DFT results

| compound | system | functional | remark | isotropic Si-29 hyperfine coupling of the atom with the most spin (charge state +1) [MHz] |
|---|---|---|---|---|
| an O vacancy near the interface of SiO2 on the polar faces of GaN | 0.7 Å into the amorphous SiO2 from interface 1, the Ga face, (0001), of GaN against SiO2, at a site bonded to 2 Ga + 1 Si | HSE06 | one site in one model; this method missed its lab check | -179.1 |